Calculated properties

When orthorhombic Ba$_{2}$Mg$_{4}$GaSn$_{3}$ (C222) is calculated with r2SCAN+SOC, the electronic density of states near the Fermi level (within about 0.4 eV) is 0.328 states/eV per atom.

When a (110)-oriented surface of tetragonal FePt$_{5}$Zn$_{4}$ (P4/mmm) (4.0 Å thin film) is calculated with r2SCAN+rVV10, the electronic density of states near the Fermi level (within about 0.2 eV) is 0.438 states/eV per atom, the spin polarization near the Fermi level is -20.73 % and the largest single-site spin moment (m$_{max}$) is 3.429 Bohr magnetons.